Simulation summary

We ran DFT-PBE on Ti on the Hf site in Hf1 N3 Zr2 (Pmmn) (1 out of 4) and found that its electronic density of states near the Fermi level (within about 0.4 eV) is 0.343 states/eV per atom.
When C1 Ge2 Si2 Sn1 (Cm) is calculated with PET-MAD-S 1.6 (machine-learned potential), the frequency of the lowest Γ-point optical mode (negative values denote imaginary frequencies) is 86.92 1/cm.
We ran DFT-r2SCAN on 4H diamond (C) (P63/mmc) and found that its theoretical smallest valence-to-conduction band gap at the same k-point is 5.539 eV. Measurements on C (diamond, Fd-3m) find a smallest direct gap of 7.12 eV (single crystal, 133 K, reflectance).
We ran DFT (LDA) on an atomically thin sheet of In2 Te3 (R-3m) (2 monolayers) and found that its work function Φ is 5.43 eV.
We ran DFT-PBEsol on the (10-10) surface of wurtzite InAs (P63mc) (11.1 Å film) and found that its electron affinity χ is 4.29 eV. As measured, InAs (phase not stated) has an electron affinity of 4.9 eV (vacuum-cleaved surface).
When a neutral Mn interstitial in CsMnSb (P4/nmm) (24-atom cell) is calculated with DFT-PBEsol, the largest host-atom relaxation distance is 0.600 Å.
When CsPbBrCl2 (Pmn21) is calculated with PET-OMAD-S+D3(BJ) (machine-learned potential), the shear modulus (VRH average) is 8.90 GPa, the VRH-averaged elastic modulus E is 23.28 GPa, the largest normal-mode wavenumber at the simulation cell's Brillouin-zone center is 218.1 1/cm, the CsPbBr<sub>3</sub>–CsPbCl<sub>3</sub> mixing energy (Pnma endmembers as reference) is 2.752 meV/atom, the Poisson's ratio (Voigt–Reuss–Hill average) is 0.308 and the longitudinal sound speed in the polycrystalline material is 2.507 km/s.
When spinel ZnIn2O4 (Fd-3m) is calculated with DFT-PBEsol, the volume is 12.7 Å³ per atom.
When a neutral P vacancy defect in Al1 P1 (Pa-3) (32 atoms per supercell) is calculated with revPBE, the total spin magnetic moment of the cell is 1 μB and the largest atomic spin magnetic moment is 0.051 μB.
We ran DFT-PBEsol on P1 W1 (P-6m2) and found that its formation energy is -0.49 eV atom⁻¹.
We ran EAM (force field) on the (110) surface of CoNi2Cu3 (Pmmm) (8.2 Å film) and found that its surface energy σ is 1.63 J/m2.
When a neutral Ag vacancy defect in Ag1 Al1 (P-6m2) (36-atom supercell at +0.8% (0001) epitaxial strain) is calculated with DFT (LDA) (remark: doubtful), the electronic density of states near the Fermi level (within about 0.4 eV) is 0.249 states/eV per atom.